tetragonal FePb2 in P4_2/mnm by r2SCAN (remark: not the ground state) → D_calc 9.784 g/cm³, average distance from each atom to its closest neighbor 2.654 angstrom, a-axis length 6.684 angstrom, lattice constant c 3.573 angstrom, Pb-site bond length averaged over the 4 nearest neighbours 2.925 angstrom
hexagonal SnGe in P-6m2 by r2SCAN → density of states within about 0.2 eV of the Fermi energy 0.026 states/eV per atom
CdI2-type NiO2, ε_[1-100] = +1.6%, uniaxial by HSE06+D3 (remark: doubtful: two programs disagree under rVV10) → lattice constant c 4.563 angstrom
tetragonal BaFe2C2 in I4/mmm by SOGGA → elastic stiffness coefficient c33 181.4 GPa, elastic stiffness coefficient c44 39.77 GPa, VRH Poisson's ratio 0.271, v_L (polycrystal) 5.827 km s⁻¹, S-wave velocity of the polycrystalline material 3.265 km s⁻¹, Debye temperature from elastic wave velocities 456.3 K